Computed values

We ran HSE06 + one-dimensional multiphonon theory on O on Sb's site in zinc-blende GaSb (space group F-43m) (net spin 1 μB at charge 0 and 0 μB at charge -1, in a metastable form at charge -1) (remark: one charge is never the lowest (negative U); such values missed their lab check badly, and real capture can be far faster) and found that its direct multiphonon capture cross-section at 300 K (electron capture at charge 0) is 2.4e-13 cm², its direct multiphonon capture cross-section at 150 K (electron capture at charge 0) is 4.7e-13 cm², its direct multiphonon capture cross-section at 450 K (electron capture at charge 0) is 1.6e-13 cm², its direct multiphonon capture coefficient at 300 K (electron capture at charge 0) is 1.5e-05 cm³/s and its activation energy of the capture cross-section near 300 K (electron capture at charge 0) is -0.03 eV.

We ran HSE06 + one-dimensional multiphonon theory on Al on As's site in zinc-blende AlAs (space group F-43m) (net spin 0 μB at charge +4 and 1 μB at charge +3) (remark: one charge is never the lowest (negative U); the repulsion is overstated; such values missed their lab check badly, and real capture can be far faster) and found that its direct multiphonon capture cross-section at 300 K (hole capture at charge +3) is 4.1e-20 cm², its direct multiphonon capture cross-section at 150 K (hole capture at charge +3) is 5.2e-22 cm², its direct multiphonon capture cross-section at 450 K (hole capture at charge +3) is 2.5e-19 cm², its direct multiphonon capture coefficient at 300 K (hole capture at charge +3) is 5e-13 cm³/s and its activation energy of the capture cross-section near 300 K (hole capture at charge +3) is 0.13 eV.

When the B-C pair (B_{Si}–C_{N}) in β-silicon nitride (N site with 3 Si ligands, mean bond length 1.73 Å, net spin moment 0 μB when the charge is 0 and 1 μB when it is -1) is calculated with HSE06 + one-dimensional multiphonon theory (remark: from an extrapolated curve; depends on where the coupling is taken; such values missed their lab check badly, and real capture can be far faster), the direct multiphonon capture cross-section at 300 K (electron capture at charge 0) is 1.5e-14 cm², the direct multiphonon capture cross-section at 150 K (electron capture at charge 0) is 1.9e-14 cm², the direct multiphonon capture cross-section at 450 K (electron capture at charge 0) is 1.4e-14 cm², the direct multiphonon capture coefficient at 300 K (electron capture at charge 0) is 2.1e-07 cm³/s and the activation energy of the capture cross-section near 300 K (electron capture at charge 0) is -0.01 eV.

We ran HISS + one-dimensional multiphonon theory with HSE06 coupling on the N-Ta pair (N_{O}–Ta_{Hf}) in m-hafnium oxide (O site type: 3 × Hf at mean 2.08 Å, spin polarization 1 μB at q = +3 and 0 μB at q = +2, metastable minimum used for q = +2) (remark: one charge is never the lowest (negative U); the pair isn't bound at some charges; the host also self-traps holes; the repulsion is overstated; such values missed their lab check badly, and real capture can be far faster) and found that its direct multiphonon capture cross-section at 300 K (hole capture at charge +2) is 1.1e-21 cm².

We ran HSE06 + one-dimensional multiphonon theory on N on O's site next to interstitial F in α-quartz SiO2 (space group P3221) (net spin 1 μB at charge +1 and 0 μB at charge 0) (remark: from an extrapolated curve; such values missed their lab check badly, and real capture can be far faster) and found that its direct multiphonon capture cross-section at 300 K (hole capture at charge 0) is 7.1e-16 cm², its direct multiphonon capture cross-section at 150 K (hole capture at charge 0) is 9.8e-16 cm², its direct multiphonon capture cross-section at 450 K (hole capture at charge 0) is 5.8e-16 cm², its direct multiphonon capture coefficient at 300 K (hole capture at charge 0) is 4e-09 cm³/s and its activation energy of the capture cross-section near 300 K (hole capture at charge 0) is -0.01 eV.

We ran r2SCAN + one-dimensional multiphonon theory with HSE06 coupling on vanadium (V, which isn't a vacancy) on B's site in BN (space group F-43m) (net spin 0 μB at charge +2 and 1 μB at charge +1) (remark: depends on where the coupling is taken; such values missed their lab check badly, and real capture can be far faster) and found that its direct multiphonon capture cross-section at 300 K (hole capture at charge +1) is 3.1e-24 cm².

We ran HSE06 + one-dimensional multiphonon theory on a vacancy of Ti in tetragonal SrTiO3 (space group I4/mcm) (net spin 1 μB at charge -3 and 0 μB at charge -4) (remark: one charge is never the lowest (negative U); depends on the cell's size; may include a distortion of the host itself; from an extrapolated curve; other routes probably dominate; such values missed their lab check badly, and real capture can be far faster) and found that its direct multiphonon capture cross-section at 300 K (hole capture at charge -4) is 2.9e-19 cm², its direct multiphonon capture cross-section at 150 K (hole capture at charge -4) is 4.1e-20 cm², its direct multiphonon capture cross-section at 450 K (hole capture at charge -4) is 7.5e-19 cm², its direct multiphonon capture coefficient at 300 K (hole capture at charge -4) is 1.9e-12 cm³/s and its activation energy of the capture cross-section near 300 K (hole capture at charge -4) is 0.07 eV.

When As on Zn's site in wurtzite ZnO (space group P63mc) (net spin 1 μB at charge +2 and 0 μB at charge +1) is calculated with HISS + one-dimensional multiphonon theory with HSE06 coupling (remark: one charge is never the lowest (negative U); one vibration describes it poorly; near or past the s-wave limit, so it only shows fast capture; such values missed their lab check badly, and real capture can be far faster), the direct multiphonon capture cross-section at 300 K (electron capture at charge +2) is 8e-12 cm².

We ran r2SCAN + one-dimensional multiphonon theory with HSE06 coupling on interstitial H in ZrSiO4 (space group I41/amd) (net spin 1 μB at charge 0 and 0 μB at charge -1, in a metastable form at charge 0) (remark: one charge is never the lowest (negative U); one vibration describes it poorly; other routes probably dominate; such values missed their lab check badly, and real capture can be far faster) and found that its direct multiphonon capture cross-section at 300 K (hole capture at charge -1) is 5.8e-15 cm².

When a Re-for-Sn substitution in rutile SnO$_2$ (space group #136) (total magnetic moment 2 μB for q = +1 and 3 μB for q = 0) is calculated with HSE06 + one-dimensional multiphonon theory (remark: from an extrapolated curve; such values missed their lab check badly, and real capture can be far faster), the direct multiphonon capture cross-section at 300 K (hole capture at charge 0) is 4.3e-23 cm², the direct multiphonon capture cross-section at 150 K (hole capture at charge 0) is 1.6e-23 cm², the direct multiphonon capture cross-section at 450 K (hole capture at charge 0) is 2.2e-22 cm², the direct multiphonon capture coefficient at 300 K (hole capture at charge 0) is 4.2e-16 cm³/s and the activation energy of the capture cross-section near 300 K (hole capture at charge 0) is 0.08 eV.

We ran DD-r2SCAN + one-dimensional multiphonon theory with HSE06 coupling on the Si-vacancy pair (Si_{As}–V_{Ga}) in cubic gallium arsenide (total magnetic moment 0 μB for q = 0 and 1 μB for q = -1) (remark: it has rearranged away from the named sites; the same atoms are lower as another defect; one charge is never the lowest (negative U); one vibration describes it poorly; such values missed their lab check badly, and real capture can be far faster) and found that its direct multiphonon capture cross-section at 300 K (electron capture at charge 0) is 2e-17 cm².

When the Si-vacancy pair (Si_{Ga}–V_{In}) in IGZO (space group P2/m, no. 10) (cation-ordered structure, In site coordinated by 6 O, average distance 2.19 Å, total magnetic moment 2 μB for q = 0 and 1 μB for q = -1) is calculated with DD-r2SCAN + one-dimensional multiphonon theory with HSE06 coupling (remark: one charge is never the lowest (negative U); the same atoms are lower as another defect; from an extrapolated curve; such values missed their lab check badly, and real capture can be far faster), the direct multiphonon capture cross-section at 300 K (electron capture at charge 0) is 2.7e-18 cm².